Ba2MnNpS6 (C2/m, monoclinic) was studied in DFT (r2SCAN), where its electrons per atom (filled shells, Ba 5p) equals 6.0, its band centre from the valence band top (filled shells, Ba 5p) equals -12.53 eV, its electrons per atom (filled shells, Mn 3d) equals 5.3, its band centre from the valence band top (filled shells, Mn 3d) equals -3.04 eV, its electrons per atom (filled shells, Np 6d) equals 2.8 and its electrons per atom (filled shells, Np 5f) equals 4.0. Within DFT (r2SCAN), YAu7Ga5 (Imm2) is found to have an electrons per atom (filled shells, Y 4d) of 2.1, a band centre from the Fermi level (filled shells, Y 4d) of -3.28 eV, an electrons per atom (filled shells, Au 5d) of 9.6, a band centre from the Fermi level (filled shells, Au 5d) of -5.13 eV, an electrons per atom (filled shells, Ga 4s) of 1.2 and a band centre from the Fermi level (filled shells, Ga 4s) of -7.33 eV.